B3Ni2Pd16 in C2/m, (11-3)-oriented surface / r²SCAN / surface energy per unit area 1.67 J m-2